Cp(ads) → cyclo[CCHCHCHCH](ads) + H(ads) on the Mo(110) surface by RPBE//rev-vdW-DF2 (remark: not checked against measurements) → reaction energy for separately adsorbed reactants and products -0.27 eV
reaction Ru(cod)(CO)* → Ru(cod)* + CO* on Ru(0001), cod: 1,5-cyclooctadiene by r2SCAN+rVV10//rev-vdW-DF2 (remark: this method puts whole depositions too far uphill) → reaction energy for separately adsorbed reactants and products 0.11 eV